Computed values

α-cristobalite SiO2(101) with 4.9 single silanols per nm², reaction O-Zr(C5H5)(NMe2)2* + H2 → O-ZrH(C5H5)(NMe2)* + HNMe2 (co-reactant's ligand exchange; following O-H* + ZrCp(NMe2)3 → O-Zr(C5H5)(NMe2)2* + HNMe2; the grafted Zr is bonded to one O of the surface), 1.63 nm² cell | r2SCAN+rVV10 (remark: this method missed its lab check on barriers; other bonds change too) | reverse energy barrier from the product state before desorption 0.96 eV
near-interface Ge dangling bond with two Si and one Ge back-bonds at SiO<sub>2</sub> on strain-relaxed Si<sub>0.5</sub>Ge<sub>0.5</sub>(001), 0.5 Å into the Si0.5Ge0.5 from interface 2, total charge 0, reaction: Ge-H + NH3 → Ge-NH2 + H2 | r2SCAN meta-GGA (remark: one path at one site in one model; an end point may not be fully relaxed; not checked against measurements) | reverse reaction barrier 0.25 eV
chlorine-covered germanium (001) 2×1 surface, reaction Ge2H6(g) + Cl* → GeH3* + GeH3Cl(g) (exchange with a surface group; the two bonds swap partners) at a surface Ge atom, 2.56 nm² cell | RPBE//r2SCAN+rVV10 (remark: not checked against measurements; a higher saddle may lie on the way; the saddle covers only a later part of the step; the saddle covers only part of the step) | energy barrier of the reverse surface reaction, from adsorbed products 2.07 eV
sphalerite-type ZnS(110), clean surface, etch step *SH + *SH → *S + H2S(g) (H2S forming from SH and a neighbouring SH; once the site has reacted with 2 HF), 1.22 nm² cell | r2SCAN+rVV10 (remark: not checked against measurements; a higher saddle may lie on the way; a lower path may exist; the initial surface may have a lower form; the saddle covers only a later part of the step; the saddle covers only part of the step; the saddle may be that of another motion) | transition-state energy relative to the adsorbed products 1.94 eV
near-interfacial As-centered dangling bond in Al<sub>2</sub>O<sub>3</sub>-on-In<sub>0.5</sub>Ga<sub>0.5</sub>As(110) (back-bond atoms: 2 Ga, 1 In), 1.0 Å into the In0.5Ga0.5As from interface 1, the upper (110) face of In0.5Ga0.5As against Al2O3, total charge 0, reaction: among the atoms of As• + HF, a step that breaks As-H and forms As-H | LC-ωPBE (remark: one path at one site in one model; a more direct path may be much lower; not checked against measurements) | reverse reaction barrier 2.48 eV
V_O defect in the interface region of a-Al<sub>2</sub>O<sub>3</sub> on a-SiO<sub>2</sub>, 6.1 Å into the amorphous SiO2 from interface 1, total charge 0, reaction: among the atoms of Si-Si + HF, a step that breaks F-H and forms Si-H and Si-F | HSE06 hybrid DFT (remark: one path at one site in one model; a more direct path may be much lower; may include a change elsewhere in the stack; not checked against measurements) | reverse reaction barrier 4.21 eV
oxygen vacancy near the a-HfO<sub>2</sub>/a-SiO<sub>2</sub> interface (model 2), 0.3 Å into the amorphous HfO2 from interface 1, total charge 0, reaction: the O vacancy + H2 → 2 H on its cations | r2SCAN+rVV10 (remark: one path at one site in one model; the H2 is bound to the site; may include a change elsewhere in the stack; a doubtful saddle; no saddle lies above both ends; not checked against measurements) | reverse reaction barrier 1.30 eV
Si_2O≡Si dangling bond near the Si(001)/Al<sub>2</sub>O<sub>3</sub> interface, 0.6 Å into the Si from interface 2, the lower (001) face of Si against Al2O3, total charge 0, reaction: Si• + HF → Si-F + H | HISS (remark: one path at one site in one model; the released atom ends up bonded, not free; an end point may not be fully relaxed; more than one step, with one saddle converged; not checked against measurements) | reverse reaction barrier 2.00 eV
Ge dangling bond with three Ge back-bonds in the near-interface region of Ge(111) covered by GeO<sub>2</sub>, 1.0 Å into the Ge from interface 1, total charge 0, reaction: Ge• + H2 → Ge-H + H | HISS (remark: one path at one site in one model; the released atom ends up bonded, not free; may include a change elsewhere in the stack; not checked against measurements) | reverse reaction barrier 1.19 eV
amorphous Si<sub>2</sub>N<sub>2</sub>O surface with 1.7 NH<sub>2</sub>/nm², 3.4 OH/nm² and 3.4 NH/nm², etch step (*N)(*O)2Si(NH2) + HF(g) + NH3(g) → (*N)(*O)SiF(NH2) + *OH + NH3(g) (HF breaking the Si-O back bond, with NH3 as the proton's relay), at the Si that starts bonded to O at 1.63, O at 1.64, N at 1.71 and N at 1.72 Å, whose 1.63 Å bond breaks, 1.18 nm² cell | HSE06-D3(BJ)//r2SCAN+rVV10 (remark: r2SCAN+rVV10 missed its lab check on barriers; a higher saddle may lie on the way; its edge-sharing tetrahedra may be unusually reactive; one patch of a glass that a learned potential made; one site of one small amorphous model; the saddle covers only a later part of the step; the saddle covers only part of the step; the surface is metastable, as it has a lower form) | backward activation energy E<sub>a</sub>,b (adsorbed products as reference) 0.64 eV
silicon dangling bond back-bonded to three oxygen atoms near the interface of SiO<sub>2</sub> with Si<sub>0.75</sub>Ge<sub>0.25</sub>(110) coherently strained to Si, 4.3 Å into the amorphous SiO2 from interface 2, total charge 0, reaction: Si-H → bare Si + H on a nearby anion | RPBE (remark: one path at one site in one model; the products have a lower arrangement; the same calculation in HSE06 missed its lab check) | reverse reaction barrier 0.73 eV | E<sub>FS</sub> − E<sub>IS</sub> 2.74 eV